Calculated properties

HSE06 hybrid DFT run on H interstitial defect in the vicinity of the monoclinic ZrO2(001)/a-SiO2 interface, on the a-SiO2 side, 0.9 Å from interface 1, bonds: 1 O at charge +1, 1 Si at charge -1 (remark: one site in one model; a metastable level; includes a wider rearrangement of the stack; the H stays a proton, with its electrons on the stack's own atoms; this method missed its lab check) finished: defect level (0/-1) measured from the valence band edge of monoclinic ZrO2 = 3.10 eV, thermodynamic transition level (0/-1) below the monoclinic ZrO2 CBM = 2.10 eV, (0/-1) charge transition level above the VBM of amorphous SiO2 = 3.64 eV, E_CBM(a-SiO2) − ε(0/-1) = 3.83 eV